Mo$_{4}$Ta$_{4}$W$_{3}$ (C2/m), neutral tungsten-site vacancy (next to 3 Mo, 3 Ta and 2 W), relative to the pure elements, supercell of 44 atoms by r2SCAN => defect formation energy 4.21 eV
CTaTi$_{3}$ (C2/m), neutral titanium-site vacancy (13-fold site), relative to the pure elements, supercell of 30 atoms by r²SCAN+SOC (remark: doubtful: it includes the strain energy of another functional's geometry) => defect formation energy 3.20 eV
Ru$_{2}$ScZr (Fm$\bar{3}$m), neutral scandium-site vacancy, relative to the pure elements, supercell of 32 atoms by PBEsol => defect formation energy 5.07 eV
HfRhP (P31m), neutral Hf-on-Rh antisite, 27-atom cell, from the pure elements by r²SCAN+SOC => defect formation energy 1.42 eV
CuPdV$_{3}$ (I4mm), neutral palladium-site vacancy, relative to the pure elements, supercell of 25 atoms by PET-MAD-S 1.6 (machine-learned potential) => defect formation energy 1.98 eV
La3ScSn12 (P4/mmm), neutral C interstitial, 32-atom cell, from the pure elements by PBEsol => defect formation energy 2.22 eV
Lu$_{5}$Rh$_{3}$ (P6$_{3}$/mcm), neutral lutetium-site vacancy (3-fold site), rhodium-rich, 32 atoms/cell by PBEsol => defect formation energy 1.61 eV
SrHf2N3 (Immm), neutral N vacancy (4-fold site), 30-atom cell, from the pure elements by r2SCAN (remark: doubtful) => defect formation energy 4.25 eV
AsIn$_{2}$P (Cc), neutral phosphorus-site vacancy (site 2 of 2), relative to the pure elements, supercell of 32 atoms by HSE06 (remark: doubtful: it includes the strain energy of another functional's geometry) => defect formation energy 2.92 eV
Sc10Ge3Te3 (P-62m), neutral Sc-on-Te antisite, 32-atom cell, from the pure elements by rev-vdW-DF2 (remark: doubtful: it includes the strain energy of another functional's geometry) => defect formation energy 3.11 eV
Cd$_{6}$MgSe$_{8}$Zn (I$\bar{4}$m2), neutral hydrogen interstitial, relative to the pure elements, supercell of 32 atoms by MACE-MPA-0 (machine-learned potential) => defect formation energy 1.24 eV
Ca$_{4}$MgS$_{5}$ (Immm), neutral calcium interstitial, relative to the pure elements, supercell of 30 atoms by HSE06 (remark: doubtful: it includes the strain energy of another functional's geometry) => defect formation energy 2.75 eV